Calculated properties

Formula, Space group, System, Functional, Result
AlInO2, I4mm, "+2% uniaxial strain along [110], other dimensions held", DFT (r2SCAN), average nearest-neighbor distance ⟨d_NN⟩ 1.994 Å; shortest bond length from Al to its first coordination sphere 1.914 Å; longest Al–X distance (X = first-shell neighbor) 1.914 Å
MnHfN₂, P3m1, on the lattice of ZnHfN2, DFT (r2SCAN), average nearest-neighbor distance ⟨d_NN⟩ 2.036 Å; average distance from the Mn site to its 4 nearest neighbors 2.104 Å
Ba₃Mg₂Cu₂P₄, P3̄m1, on the lattice of Ba3Mg2Cu2As4, hybrid DFT (HSE06), average nearest-neighbor distance ⟨d_NN⟩ 2.816 Å; first-shell ⟨d⟩ at the P site 2.620 Å
LiAu₂SbS₄, I4̄, on the lattice of LiAg2SbS4, DFT (r2SCAN), average nearest-neighbor distance ⟨d_NN⟩ 2.439 Å; average distance from the Au site to its 4 nearest neighbors 2.516 Å
Hf4AuSiC2, P-6m2, on the lattice of Ta4AuSiC2, DFT (r2SCAN), average nearest-neighbor distance ⟨d_NN⟩ 2.344 Å; average distance from the Hf site to its 3 nearest neighbors 2.223 Å
ScFeO₃, Amm2, on the lattice of TiFeO3, DFT-PBEsol, average nearest-neighbor distance ⟨d_NN⟩ 1.899 Å; average distance from the Sc site to its 6 nearest neighbors 2.060 Å
Ta2WSnS8, P3m1, on the lattice of Ta2WSnSe8, r²SCAN+rVV10, average nearest-neighbor distance ⟨d_NN⟩ 2.526 Å; average distance from the S site to its 3 nearest neighbors 2.526 Å
CaLa₂SnO₆, R3, on the lattice of PbLa2SnO6, DFT (r2SCAN), average nearest-neighbor distance ⟨d_NN⟩ 2.216 Å; average distance from the Ca site to its 6 nearest neighbors 2.433 Å
rock-salt zirconium nitride, -, "+3% biaxial strain in the (111) plane, other dimensions held", DFT (r2SCAN), average nearest-neighbor distance ⟨d_NN⟩ 2.339 Å; shortest bond length from N to its first coordination sphere 2.339 Å; longest N–X distance (X = first-shell neighbor) 2.339 Å
Ag₂In, Cmcm, "+1.5% biaxial strain in the (001) plane, other dimensions held", DFT (r2SCAN), average nearest-neighbor distance ⟨d_NN⟩ 2.939 Å; shortest bond length from In to its first coordination sphere 2.970 Å; longest In–X distance (X = first-shell neighbor) 3.170 Å
Rb₂AuH₅, I4mm, on the lattice of Cs2AuH5, DFT (r2SCAN), average nearest-neighbor distance ⟨d_NN⟩ 2.054 Å; average distance from the Rb site to its 10 nearest neighbors 3.262 Å
HfIrAuSn, I4̄m2, on the lattice of HfIrRhSn, DFT (r2SCAN), average nearest-neighbor distance ⟨d_NN⟩ 2.828 Å; average distance from the Au site to its 12 nearest neighbors 2.882 Å
Ag₂PbCl₄, C2/m, on the lattice of Ag2PbBr4, DFT (r2SCAN), average nearest-neighbor distance ⟨d_NN⟩ 2.656 Å; first-shell ⟨d⟩ at the Cl site 2.774 Å
In₂N, P6₃mc, on the lattice of Sc2N, DFT (r2SCAN), average nearest-neighbor distance ⟨d_NN⟩ 2.321 Å; average distance from the In site to its 3 nearest neighbors 2.330 Å
Sr3Ti2SnO9, P-3m1, "-3.6% uniaxial strain along [11-20], other dimensions held", DFT (r2SCAN), average nearest-neighbor distance ⟨d_NN⟩ 2.083 Å; shortest bond length from O to its first coordination sphere 1.906 Å; longest O–X distance (X = first-shell neighbor) 2.026 Å
Cs₂MgH₄, I4/mmm, "+2.4% biaxial strain in the (100) plane, other dimensions held", DFT (r2SCAN), average nearest-neighbor distance ⟨d_NN⟩ 2.329 Å; shortest bond length from Mg to its first coordination sphere 1.946 Å; longest Mg–X distance (X = first-shell neighbor) 2.198 Å
Na2Se5, C2/m, on the lattice of Na2Te5, DFT (r2SCAN), average nearest-neighbor distance ⟨d_NN⟩ 2.644 Å; first-shell ⟨d⟩ at the Se site 3.145 Å
MoSTe, Cm, "+3% uniaxial strain along [010], other dimensions held", r²SCAN+D3(BJ), average nearest-neighbor distance ⟨d_NN⟩ 2.505 Å; shortest bond length from Mo to its first coordination sphere 2.379 Å; longest Mo–X distance (X = first-shell neighbor) 2.736 Å
MgRhZn, Imma, on the lattice of MgAgZn, DFT (r2SCAN), average nearest-neighbor distance ⟨d_NN⟩ 2.742 Å; average distance from the Rh site to its 12 nearest neighbors 2.866 Å
θ-manganese mononitride, I4/mmm, "+3% uniaxial strain along [110], other dimensions held", DFT (r2SCAN), average nearest-neighbor distance ⟨d_NN⟩ 2.073 Å; shortest bond length from N to its first coordination sphere 2.073 Å; longest N–X distance (X = first-shell neighbor) 2.168 Å
Hf₃W₂, R3̄m, on the lattice of Ta3W2, DFT (r2SCAN), average nearest-neighbor distance ⟨d_NN⟩ 2.676 Å; average distance from the Hf site to its 14 nearest neighbors 2.997 Å
L12 MnNi₃, -, "+2% uniaxial strain along [110], other dimensions held", DFT (r2SCAN), average nearest-neighbor distance ⟨d_NN⟩ 2.509 Å; shortest bond length from Mn to its first coordination sphere 2.509 Å; longest Mn–X distance (X = first-shell neighbor) 2.559 Å
zinc tin antimonide, I4̄2d, "+3.6% biaxial strain in the (001) plane, other dimensions held", DFT (r2SCAN), average nearest-neighbor distance ⟨d_NN⟩ 2.762 Å; shortest bond length from Sn to its first coordination sphere 2.891 Å; longest Sn–X distance (X = first-shell neighbor) 2.891 Å
AlB₂P₃, P3m1, "+1.5% uniaxial strain along [0001], other dimensions held", hybrid DFT (HSE06), average nearest-neighbor distance ⟨d_NN⟩ 2.039 Å; shortest bond length from Al to its first coordination sphere 2.236 Å; longest Al–X distance (X = first-shell neighbor) 2.409 Å